With r2SCAN, harmonic, we obtain for RbCs2H3 (space group #164) (element: H) a lowest optical phonon at Γ (negative if imaginary) by r2SCAN of 67 cm⁻¹, a highest phonon at Γ without the LO shift by r2SCAN of 550 cm⁻¹, a lowest phonon among the waves that double the cell (negative if imaginary) by r2SCAN of 16 cm⁻¹, a most imaginary phonon (negative, or 0 if there is none) by r2SCAN of 0 cm⁻¹, a top of the phonon spectrum by r2SCAN of 728 cm⁻¹ and a mean phonon frequency by r2SCAN of 279 cm⁻¹. Calculations on potassium metavanadate (space group #57) (temperature: 300) with Boltzmann equation in r2SCAN+U yield a mean width of the phonons, as a share of their frequency, at 300 K by the Boltzmann equation in r2SCAN+U of 9.73 %.